DFT results

PbTh3Si4O16 (P1)
functional: r2SCAN+rVV10
total magnetic moment per atom: 0.0 μB/atom

ErBiO3 (Pnma)
functional: r2SCAN meta-GGA
remark: 4f moments left out
total magnetic moment per atom: 0.0 μB/atom

AuOF (P21/c)
functional: r2SCAN+D4
total magnetic moment per atom: 0.0 μB/atom

Rb2B4N4S (P63/mmc)
functional: r2SCAN meta-GGA
total magnetic moment per atom: 0.0 μB/atom

Hg3Cd (P63/m)
functional: r2SCAN meta-GGA
total magnetic moment per atom: 0.0 μB/atom

calcium silicon nitride (CaSiN2) (P212121)
functional: r2SCAN meta-GGA
total magnetic moment per atom: 0.0 μB/atom

LaZrRe4 (P-3m1)
functional: DFT (PBE)
total magnetic moment per atom: 0.0 μB/atom

Li2MgOF2 (I4/mmm)
functional: r2SCAN meta-GGA
total magnetic moment per atom: 0.0 μB/atom

SmRh2B2C (I4/mmm)
functional: r2SCAN meta-GGA
remark: 4f moments left out
total magnetic moment per atom: 0.0 μB/atom

L12 TaIr3 (Pm-3m)
functional: r2SCAN meta-GGA
total magnetic moment per atom: 0.0 μB/atom

ThCu2Ge2 (I4/mmm)
functional: r2SCAN+rVV10
total magnetic moment per atom: 0.0 μB/atom

NiBe3Al2 (R-3m)
functional: r2SCAN meta-GGA
total magnetic moment per atom: 0.0 μB/atom

Hf4Ga2C3 (P-3m1)
functional: r2SCAN meta-GGA
total magnetic moment per atom: 0.0 μB/atom

Bi7CdO6Cl11 (P-1)
functional: r2SCAN meta-GGA
total magnetic moment per atom: 0.0 μB/atom

BaAcGaO4 (I4mm)
functional: r2SCAN meta-GGA
total magnetic moment per atom: 0.0 μB/atom

Ce2BCN (Cmcm)
functional: r2SCAN+rVV10
total magnetic moment per atom: 0.1 μB/atom